Calculated properties

## 180° domain wall on the (10-10) plane in wurtzite Al0.833Sc0.083Y0.083N, zigzag inversion domain boundary (IDB*), single random configuration of 216 sites
PBEsol on r2SCAN+rVV10 geometries results
remark: not checked against measurements
wall energy: 186 mJ/m²
mean energy barrier for one-step propagation of a planar domain wall: 445 mJ/m²

## (010)-oriented 180° domain boundary in polar orthorhombic ZrO2, space group Pca2_1, Pbca-like wall (tetragonal pattern reversed, polar layers in register), -2% biaxial strain across the polar axis
LDA on r2SCAN+rVV10 geometries results
remark: not checked against measurements
wall energy: -56.5 mJ/m²
domain-wall propagation barrier for one step of the whole wall, O crossing the cation plane: 183.7 mJ/m²

## (010)-oriented 180° domain boundary in polar orthorhombic Hf0.375Zr0.625O2, space group Pca2_1, tetragonal distortion pattern reversed across the wall, polar layers aligned, Pbca-like at the wall, single random configuration of 168 sites
PBEsol on r2SCAN+rVV10 geometries results
remark: not checked against measurements
wall energy: -19 mJ/m²
mean barrier for the wall to move one step, held flat (with oxygen staying in its cation tetrahedron): 521 mJ/m²

## tetragonal BaTiO3 with a 180° domain wall parallel to (100), at -2% biaxial strain perpendicular to the polar axis
HSE06 on r2SCAN+rVV10 geometries results
remark: not checked against measurements
wall energy: 22.9 mJ/m²

## the 180° domain wall on (10-10) in R3c LiNbO3, the X wall, at +1% biaxial strain across the polar axis
PBEsol results
remark: not checked against measurements
wall energy: 157.6 mJ/m²
DW migration barrier (whole wall, one step): 16.4 mJ/m²
polarization difference across the domain wall: 156.5 μC cm⁻²

## 180° domain wall on the (31-40) plane in wurtzite InN, array of kinks spaced 3.5 cells apart on an IDB*, wall moves as the kinks move
r2SCAN+rVV10 results
remark: not checked against measurements; one structure has almost no gap
wall energy: 251 mJ/m²
DW migration barrier (whole wall, one step): 99.3 mJ/m²

## (010)-oriented 180° domain boundary in polar orthorhombic HfO2, space group Pca2_1, Pbca-like wall (tetragonal pattern reversed, polar layers in register), -3% biaxial strain across the polar axis
HSE06 on r2SCAN+rVV10 geometries results
remark: not checked against measurements
wall energy: -80.2 mJ/m²
DW motion barrier for a uniform one-step displacement of the whole wall, O confined to its cation tetrahedron: 427.0 mJ/m²

## 180° domain wall on the (21-30) plane in wurtzite AlN, IDB*, kink density 1 per 2.5 cells, wall displacement via kink migration, εxx = εyy = +1% with z along the polar axis
HSE06 on r2SCAN+rVV10 geometries results
remark: not checked against measurements
wall energy: 268.8 mJ/m²
DW migration barrier (whole wall, one step): 178.4 mJ/m²

## 180° domain wall on the (31-40) plane in wurtzite CuI, IDB*, kink density 1 per 3.5 cells, wall displacement via kink migration, εxx = εyy = +3% with z along the polar axis
HSE06 on r2SCAN+rVV10 geometries results
remark: not checked against measurements
wall energy: 78.5 mJ/m²
DW migration barrier (whole wall, one step): 11.1 mJ/m²

## (110)-oriented 180° domain boundary in polar orthorhombic Hf0.5Zr0.5O2, space group Pca2_1, with the tetragonal pattern reversed and the polar layers in register, cations ordered in planes that alternate along c
LDA on r2SCAN+rVV10 geometries results
remark: not checked against measurements
wall energy: 158.1 mJ/m²
DW motion barrier for a uniform one-step displacement of the whole wall, O confined to its cation tetrahedron: 559.6 mJ/m²

## 180° domain wall on the (10-10) plane in wurtzite Al0.574Zn0.213Hf0.213N, zigzag inversion domain boundary (IDB*), single random configuration of 216 sites
HSE06 on r2SCAN+rVV10 geometries results
remark: not checked against measurements
wall energy: 192 mJ/m²
mean energy barrier for one-step propagation of a planar domain wall: 280 mJ/m²

## the 180° domain wall on (010) in polar orthorhombic (Pca21) Zr0.75Hf0.25O2, with the tetragonal pattern kept and the polar layers in register, cations ordered with one Hf in each 12-atom cell
r2SCAN+rVV10 results
remark: not checked against measurements
wall energy: 349.6 mJ/m²
DW motion barrier for a uniform one-step displacement of the whole wall, O confined to its cation tetrahedron: 28.5 mJ/m²
field that eliminates the Peierls barrier for rigid wall motion at 0 K, with oxygen retained in its cation tetrahedron: 1.2 MV/cm
cross-wall polarization change (O staying in its cation tetrahedron): 107.8 μC cm⁻²
expansion perpendicular to the domain wall: 9 pm

## 180° domain wall on the (10-10) plane in wurtzite Al0.667Mg0.167Si0.167N, zigzag inversion domain boundary (IDB*), single random configuration of 216 sites
r2SCAN on r2SCAN+rVV10 geometries results
remark: not checked against measurements
wall energy: 213 mJ/m²
mean energy barrier for one-step propagation of a planar domain wall: 602 mJ/m²

## 180° domain wall on the (11-20) plane in wurtzite Zn0.917Cd0.083O, {11-20} inversion domain boundary, 240 sites, one random draw of the alloy disorder
r2SCAN on r2SCAN+rVV10 geometries results
remark: not checked against measurements
wall energy: 182 mJ/m²
mean energy barrier for one-step propagation of a planar domain wall: 129 mJ/m²

## 180° domain wall on the (11-20) plane in wurtzite GaP, a-plane (armchair) inversion domain boundary, -3% basal-plane biaxial strain
LDA on r2SCAN+rVV10 geometries results
remark: not checked against measurements
wall energy: 366.9 mJ/m²
DW migration barrier (whole wall, one step): 349.0 mJ/m²

## 180° domain wall on the (11-20) plane in wurtzite Al0.958La0.042N, {11-20} inversion domain boundary, 240 sites, one random draw of the alloy disorder
PBEsol on r2SCAN+rVV10 geometries results
remark: not checked against measurements
wall energy: 263 mJ/m²
mean energy barrier for one-step propagation of a planar domain wall: 261 mJ/m²

## (110)-oriented 180° domain boundary in polar orthorhombic Hf0.75Zr0.25O2, space group Pca2_1, with the tetragonal pattern kept and the polar layers shifted by half a cell, cations ordered with one Zr in each 12-atom cell
HSE06 on r2SCAN+rVV10 geometries results
remark: not checked against measurements; the cell's two walls differ
wall energy: 361.2 mJ/m²
DW motion barrier for a uniform one-step displacement of the whole wall, O confined to its cation tetrahedron: 26.7 mJ/m²

## 180° domain wall on the (10-10) plane in wurtzite Al0.750Gd0.250N, zigzag inversion domain boundary (IDB*), single random configuration of 216 sites
r2SCAN+rVV10 results
remark: not checked against measurements
wall energy: 119 mJ/m²
mean energy barrier for one-step propagation of a planar domain wall: 440 mJ/m²

## 180° domain wall on the (11-20) plane in wurtzite AgI, polarity boundary, armchair orientation
LDA on r2SCAN+rVV10 geometries results
remark: not checked against measurements; a lower form on the path isn't counted
wall energy: 5.9 mJ/m²
DW migration barrier (whole wall, one step): 46.5 mJ/m²

## 180° domain wall on the (10-10) plane in wurtzite Al0.250Ga0.750N, zigzag inversion domain boundary (IDB*), single random configuration of 216 sites
PBEsol on r2SCAN+rVV10 geometries results
remark: not checked against measurements
wall energy: 308 mJ/m²
mean energy barrier for one-step propagation of a planar domain wall: 529 mJ/m²

## tetragonal KNbO3 with a 180° domain wall parallel to (100), at -2% biaxial strain perpendicular to the polar axis
r2SCAN+rVV10 results
remark: not checked against measurements
wall energy: 26.2 mJ/m²
polarization difference across the domain wall: 105.1 μC cm⁻²
expansion perpendicular to the domain wall: 2 pm
largest Bloch-like polar displacement in the wall: 0.000 Å

## 180° domain wall on the (11-20) plane in wurtzite GaN, a-plane (armchair) inversion domain boundary, +1% basal-plane biaxial strain
LDA on r2SCAN+rVV10 geometries results
remark: not checked against measurements
wall energy: 380.5 mJ/m²
DW migration barrier (whole wall, one step): 299.6 mJ/m²

## the 180° domain wall on (11-20) in wurtzite Ga0.683Sc0.317N, the armchair inversion boundary, one random arrangement of 240 sites
HSE06 on r2SCAN+rVV10 geometries results
remark: not checked against measurements
wall energy: 250 mJ/m²
mean energy barrier for one-step propagation of a planar domain wall: 181 mJ/m²

## (010)-oriented 180° domain boundary in polar orthorhombic Zr0.806Ti0.194O2, space group Pca2_1, same tetragonal pattern on both sides, polar layers in registry, one random alloy configuration, 216-site supercell
HSE06 on r2SCAN+rVV10 geometries results
remark: not checked against measurements; the walls aren't all flat
wall energy: 30 mJ/m²

## 180° domain wall on the (11-20) plane in wurtzite Al0.750Sc0.125B0.125N, {11-20} inversion domain boundary, 240 sites, one random draw of the alloy disorder
LDA on r2SCAN+rVV10 geometries results
remark: not checked against measurements
wall energy: 217 mJ/m²
mean energy barrier for one-step propagation of a planar domain wall: 165 mJ/m²

## 180° domain wall on the (31-40) plane in wurtzite CdSe, array of kinks spaced 3.5 cells apart on an IDB*, wall moves as the kinks move
PBEsol results
remark: not checked against measurements
wall energy: 103.4 mJ/m²
DW migration barrier (whole wall, one step): 47.4 mJ/m²
polarization difference across the domain wall: 98.5 μC cm⁻²

## 180° domain wall on the (21-30) plane in wurtzite Zn0.583Mg0.417O, stepped IDB* (a kink each 2½ cells), propagating through movement of those kinks, one randomly drawn configuration (216 sites)
r2SCAN+rVV10 results
remark: not checked against measurements
wall energy: 185 mJ/m²

## (010)-oriented 180° domain boundary in polar orthorhombic Zr0.875Ti0.125O2, space group Pca2_1, same tetragonal pattern on both sides, polar layers in registry, one random alloy configuration, 216-site supercell
r2SCAN on r2SCAN+rVV10 geometries results
remark: not checked against measurements; the walls aren't all flat
wall energy: 171 mJ/m²

## the 180° domain wall on (10-10) in wurtzite Zn0.833Be0.167O, the zigzag inversion boundary IDB*, one random arrangement of 216 sites
LDA on r2SCAN+rVV10 geometries results
remark: not checked against measurements
wall energy: 196 mJ/m²
mean energy barrier for one-step propagation of a planar domain wall: 311 mJ/m²

## the 180° domain wall on (11-20) in wurtzite Ga0.933Sc0.067N, the armchair inversion boundary, one random arrangement of 240 sites
r2SCAN on r2SCAN+rVV10 geometries results
remark: not checked against measurements
wall energy: 340 mJ/m²
mean energy barrier for one-step propagation of a planar domain wall: 297 mJ/m²

## the 180° domain wall on (21-30) in wurtzite Al0.667Ga0.333N, an IDB* with a kink every 2½ cells, whose step moves those kinks, one random arrangement of 216 sites
HSE06 on r2SCAN+rVV10 geometries results
remark: not checked against measurements
wall energy: 324 mJ/m²

## (010)-oriented 180° domain boundary in polar orthorhombic Hf0.750Zr0.250O2, space group Pca2_1, same tetragonal pattern on both sides, polar layers in registry, one random alloy configuration, 216-site supercell
PBEsol on r2SCAN+rVV10 geometries results
remark: not checked against measurements
wall energy: 371 mJ/m²
mean barrier for the wall to move one step, held flat (with oxygen staying in its cation tetrahedron): 56 mJ/m²